Simulation summary

- 3R-MoSe2 (space group R3m), sheet, 3 layers: PBE+D3(BJ) m_h* (harmonic average over directions) 0.952 m0
- chromium(III) oxide chloride (CrOCl) (space group No. 59): rVV10 m_h* (harmonic average over directions) 0.956 m0, largest atomic spin magnetic moment 2.399 Bohr magnetons
- Cs2 I6 Pb1 Sn1 (space group No. 31): r2SCAN meta-GGA (remark: doubtful) m_h* (harmonic average over directions) 1.273 m0
- Al1 Ga3 Li4 O8 (space group No. 1): DFT (PBEsol) m_h* (harmonic average over directions) 1.227 m0, LiGaO2–LiAlO2 mixing energy (Pna21 endmembers as reference) 1.856 meV atom⁻¹